Cd2SnSiP4 in #82, (101) face, outermost layer a half layer of P, subsurface Cd, P and Sn, from the bulk band edges by DFT (r2SCAN) -> electron affinity 3.44 eV
SrErCuS3 in Cmcm, (130) surface, ending in Cu over SrS, from the bulk band edges by DFT (r2SCAN) (remark: 4f levels left out) -> electron affinity 2.62 eV
ordered Mg0.75Hg0.25S in #31, (110) face, outermost layer HgS, subsurface MgS, from the bulk band edges by DFT (r2SCAN) -> electron affinity 3.95 eV
chiolite (Na5Al3F14), (001) face, outermost layer a half layer of Na, subsurface F, from the bulk band edges by hybrid DFT (HSE06) -> electron affinity -1.55 eV
KLi2BO3 in #62, (011) face, outermost layer Li, subsurface K, from the bulk band edges by DFT (r2SCAN) -> electron affinity -0.75 eV
Sr2OsH6 in Fm-3m, (331) surface, ending in 2 H over SrH, from the bulk band edges by hybrid DFT (HSE06) -> electron affinity 1.01 eV
sulvanite-type Cu3VTe4 in P-43m, (100) surface, ending in half a plane of Cu over 2 Te, from the bulk band edges by hybrid DFT (HSE06) -> electron affinity 3.51 eV
SrCuAs in #194, (0001) face, outermost layer a half layer of Sr, subsurface CuAs, from the bulk band edges by hybrid DFT (HSE06) (remark: The ionisation energy lies outside the usual range, so it may be wrong) -> electron affinity 1.03 eV
Sr2WO5 in #15, (11-2) face, outermost layer O, subsurface 2 O, 2 O and 2 Sr, from the bulk band edges by DFT (r2SCAN) -> electron affinity 3.23 eV
Sr3Ga4O9 in #2, (010) face, outermost layer O, subsurface Ga, from the bulk band edges by DFT (r2SCAN) -> electron affinity 2.99 eV
olivine-type Ca2SnS4, (010) face, outermost layer a half layer of Ca, subsurface S, from the bulk band edges by hybrid DFT (HSE06) -> electron affinity 2.88 eV
Ba2ZrVO6 in #139, (110) face, outermost layer ZrVO4, subsurface Ba2O2, from the bulk band edges by hybrid DFT (HSE06) -> electron affinity 3.91 eV
ABW-type LiZnPO4·H2O, (110) face, outermost layer a half layer of Li2H4, subsurface O, from the bulk band edges by DFT (r2SCAN) -> electron affinity 2.18 eV
Ba2Si in Pnma, (101) surface, ending in BaSi over Ba, from the bulk band edges by DFT (r2SCAN) -> electron affinity 2.15 eV
magnesium hydroxide fluoride in #62, (100) face, outermost layer F, subsurface Mg, from the bulk band edges by hybrid DFT (HSE06) -> electron affinity 1.50 eV
HgCd2S3 in #36, (100) face, outermost layer CdS, subsurface CdS, from the bulk band edges by r2SCAN+rVV10 -> electron affinity 5.17 eV
C8H11NO7 in #2, (1-10) face, outermost layer HO, subsurface O, from the bulk band edges by r2SCAN+rVV10 -> electron affinity 3.96 eV
Ca2CoSi2O7 in #113, (100) face, outermost layer O, subsurface Ca, from the bulk band edges by hybrid DFT (HSE06) -> electron affinity 2.23 eV
KTb2CuS4 in #63, (011) face, outermost layer Cu, subsurface S and S, from the bulk band edges by DFT (r2SCAN) (remark: 4f levels left out) -> electron affinity 3.89 eV
zincospiroffite (Zn2Te3O8), (111) face, outermost layer Te, subsurface ZnO3, from the bulk band edges by DFT (r2SCAN) -> electron affinity 2.59 eV
K2TiF5 in #62, (010) face, outermost layer a half layer of K2F, subsurface F, from the bulk band edges by r2SCAN+U -> electron affinity 1.26 eV
ilmenite-type calcium metastannate, (0001) face, outermost layer Ca, subsurface 3 O, from the bulk band edges by DFT (r2SCAN) -> electron affinity 0.66 eV
FeP3O11 in #15, (10-1) face, outermost layer O, subsurface O, from the bulk band edges by hybrid DFT (HSE06) -> electron affinity 6.65 eV
K2SnCl4·H2O in #62, (011) face, outermost layer K, subsurface ClH, from the bulk band edges by DFT (r2SCAN) -> electron affinity 1.63 eV
CuGaTeSe in Cc, (110) surface, ending in Se over Ga, Se and Ga, from the bulk band edges by hybrid DFT (HSE06) -> electron affinity 4.19 eV
TiSnO4 in #109, (100) face, outermost layer O, subsurface TiSnO2, from the bulk band edges by DFT (r2SCAN) -> electron affinity 5.48 eV
CuTi2O2(PO4)2 in P21/c, (100) surface, ending in half a plane of Cu over O, from the bulk band edges by hybrid DFT (HSE06) -> electron affinity 4.73 eV
Ba4Sb2SiSe11 in #36, (010) face, outermost layer Si, subsurface 2 Se and Se, from the bulk band edges by hybrid DFT (HSE06) -> electron affinity 3.83 eV
YMn3Al4O12 in Im-3, (211) surface, ending in O over YAl (out of YMnAl2), O, O and O, from the bulk band edges by hybrid DFT (HSE06) -> electron affinity 2.80 eV
Zn2Si2AsP3 in C2, (11-1) surface, ending in ZnSiAsP over ZnP, from the bulk band edges by hybrid DFT (HSE06) -> electron affinity 3.82 eV
BaHo2PdO5 in #127, (100) face, outermost layer Ho, subsurface 2 O, from the bulk band edges by DFT (r2SCAN) (remark: 4f levels left out) -> electron affinity 0.62 eV
LiErO2 in I41/amd, (001) surface, ending in O over LiEr, from the bulk band edges by DFT (r2SCAN) (remark: 4f levels left out) -> electron affinity -0.48 eV